Calculated properties

When the F_O-Al_Hf complex in orthorhombic HfO2 in Pca21 (charge -1, spin 1/2, on the O site with 3 Hf at a mean 2.10 Å, about C1 symmetry, nucleus: Hf with 7 O at 2.04 to 2.27 Å, 5.94 Å from the atom with the most spin) is calculated with r²SCAN on HSE06 geometries (remark: hardly checked against measurements for such a metal; this charge is never the stable one; the electron may be partly the host's own; the orbital term is left out, and may be large; the isotropic part lacks core polarization), the isotropic ¹⁷⁷Hf hyperfine coupling a is 13.1 MHz and the axial ¹⁷⁷Hf hyperfine coupling b (A∥ = a + 2b) is 0.35 MHz.